Calculated properties

With r²SCAN+rVV10, we obtain for tetragonal PtLa5Te4 (space group I4/mmm, No. 139) a modulus of elasticity in shear of 28.4 GPa, a Young's modulus of 73.6 GPa, a Poisson coefficient of 0.30, a theoretical density of 7.13 g/cm³, a bulk modulus of elasticity of 59.8 GPa and a universal anisotropy index (5G_V/G_R + K_V/K_R − 6) of 2.4.
With r2SCAN, we obtain for Ti2Nb2VB6 (space group Cmmm) a modulus of elasticity in shear of 214 GPa, a Young's modulus of 502 GPa, a Poisson coefficient of 0.17, a theoretical density of 5.95 g/cm³, a bulk modulus of elasticity of 255 GPa and a universal anisotropy index (5G_V/G_R + K_V/K_R − 6) of 0.08.
With r2SCAN, we obtain for orthorhombic ZrBiAgS4 (space group Imma, No. 74) a modulus of elasticity in shear of 22.9 GPa, a Young's modulus of 61.4 GPa, a Poisson coefficient of 0.34, a theoretical density of 5.23 g/cm³, a bulk modulus of elasticity of 63.0 GPa and a universal anisotropy index (5G_V/G_R + K_V/K_R − 6) of 0.60.
Calculations on orthorhombic PdSrP2O7 (space group Imma, No. 74) with r2SCAN yield a modulus of elasticity in shear of 31.5 GPa, a Young's modulus of 82.2 GPa, a Poisson coefficient of 0.30, a theoretical density of 4.09 g/cm³, a bulk modulus of elasticity of 65.6 GPa and a universal anisotropy index (5G_V/G_R + K_V/K_R − 6) of 1.0.
With r2SCAN, we obtain for YMgZn2 (space group Fm-3m) a modulus of elasticity in shear of 42.3 GPa, a Young's modulus of 105 GPa, a Poisson coefficient of 0.24, a theoretical density of 5.18 g/cm³, a bulk modulus of elasticity of 65.8 GPa and a universal anisotropy index (5G_V/G_R + K_V/K_R − 6) of 0.47.
With r2SCAN, we obtain for ErZn3 (space group Pnma) a modulus of elasticity in shear of 47.0 GPa, a Young's modulus of 119 GPa, a Poisson coefficient of 0.27, a theoretical density of 8.60 g/cm³, a bulk modulus of elasticity of 84.9 GPa and a universal anisotropy index (5G_V/G_R + K_V/K_R − 6) of 0.40.
With r2SCAN, we obtain for Mn3Ga2Al (space group Cmmm) a modulus of elasticity in shear of 71.4 GPa, a Young's modulus of 173 GPa, a Poisson coefficient of 0.21, a theoretical density of 6.54 g/cm³, a bulk modulus of elasticity of 100 GPa and a universal anisotropy index (5G_V/G_R + K_V/K_R − 6) of 0.64.
With r2SCAN, we obtain for cubic Cu4PdTi (space group F-43m, No. 216) a modulus of elasticity in shear of 70.6 GPa, a Young's modulus of 186 GPa, a Poisson coefficient of 0.32, a theoretical density of 8.89 g/cm³, a bulk modulus of elasticity of 172 GPa and a universal anisotropy index (5G_V/G_R + K_V/K_R − 6) of 0.00.
With r2SCAN, we obtain for La2Ir3CuGa4 (space group P-4m2) a modulus of elasticity in shear of 17.5 GPa, a Young's modulus of 50.2 GPa, a Poisson coefficient of 0.44, a theoretical density of 10.5 g/cm³, a bulk modulus of elasticity of 130 GPa and a universal anisotropy index (5G_V/G_R + K_V/K_R − 6) of 3.2.
Calculations on tetragonal CuPdCa2N (space group P4/mmm, No. 123) with r2SCAN yield a modulus of elasticity in shear of 45.9 GPa, a Young's modulus of 116 GPa, a Poisson coefficient of 0.26, a theoretical density of 4.92 g/cm³, a bulk modulus of elasticity of 79.0 GPa and a universal anisotropy index (5G_V/G_R + K_V/K_R − 6) of 0.59.
Calculations on LiHC2O2 (space group P-1) with r2SCAN yield a modulus of elasticity in shear of 19.6 GPa, a Young's modulus of 50.4 GPa, a Poisson coefficient of 0.29, a theoretical density of 1.82 g/cm³, a bulk modulus of elasticity of 31.7 GPa and a universal anisotropy index (5G_V/G_R + K_V/K_R − 6) of 4.4.
With r2SCAN, we obtain for monoclinic MoK2O3S (space group C2/m, No. 12) a modulus of elasticity in shear of 7.3 GPa, a Young's modulus of 20.1 GPa, a Poisson coefficient of 0.37, a theoretical density of 2.95 g/cm³, a bulk modulus of elasticity of 25.4 GPa and a universal anisotropy index (5G_V/G_R + K_V/K_R − 6) of 14.
With r2SCAN, we obtain for triclinic Rb3InI6O18 (space group P-1, No. 2) a modulus of elasticity in shear of 19.4 GPa, a Young's modulus of 47.7 GPa, a Poisson coefficient of 0.23, a theoretical density of 4.82 g/cm³, a bulk modulus of elasticity of 28.6 GPa and a universal anisotropy index (5G_V/G_R + K_V/K_R − 6) of 0.28.
With r2SCAN, we obtain for tetragonal In9La2Sr (space group P4/mmm, No. 123) a modulus of elasticity in shear of 27.7 GPa, a Young's modulus of 69.8 GPa, a Poisson coefficient of 0.26, a theoretical density of 7.08 g/cm³, a bulk modulus of elasticity of 48.2 GPa and a universal anisotropy index (5G_V/G_R + K_V/K_R − 6) of 0.11.
With r²SCAN+rVV10, we obtain for BaSr2In2As4 (space group C2/m) a modulus of elasticity in shear of 22.5 GPa, a Young's modulus of 57.0 GPa, a Poisson coefficient of 0.27, a theoretical density of 5.35 g/cm³, a bulk modulus of elasticity of 40.4 GPa and a universal anisotropy index (5G_V/G_R + K_V/K_R − 6) of 0.81.
With r2SCAN, we obtain for tetragonal MoTi2Si (space group P4/mmm, No. 123) a modulus of elasticity in shear of 91.9 GPa, a Young's modulus of 235 GPa, a Poisson coefficient of 0.28, a theoretical density of 6.10 g/cm³, a bulk modulus of elasticity of 176 GPa and a universal anisotropy index (5G_V/G_R + K_V/K_R − 6) of 0.56.